Simulation summary

1. orthorhombic Re3Fe13(101) (Amm2): r2SCAN surface formation energy 2.9 J/m2
2. cubic MnGa4(110) (Im-3m): RPBE RPBE ΔE_ads(*O) -0.288 eV
3. triclinic Ca35PdN12Te18 (P1): r2SCAN magnetization M 0.0 Bohr magnetons per atom
4. La3Pt2Cu (Cmcm): r2SCAN+rVV10 formation energy -0.9 eV per atom
5. tetragonal Hf4TaN4 (I4/m): r2SCAN B0 263 GPa
6. triclinic Al2Si4O10(O2) (P-1): r2SCAN high-frequency dielectric constant ε∞ (r2SCAN) 2.41
7. orthorhombic Zr4Ni3Rh (Pmm2): r2SCAN magnetization M 0.0 Bohr magnetons per atom
8. NbON (I41md): r2SCAN magnetization M 0.0 Bohr magnetons per atom